Crystal & System & Theory & Mean total intrinsic atomic orbital charge on the outer waters [e] \\
\hline
HSO$_3$⁻(aq) & singlet, protonated at O; ligand, in any protonation state: sulfite & ωB97M-V/SMD//B3LYP-D4 with 12 explicit outer waters & -0.28 \\
[TaO(OH)$_5$]²⁻(aq) & octahedral structure, 2S + 1 = 1 & ωB97M-V/SMD//B3LYP-D4 with 12 explicit outer waters & -0.68 \\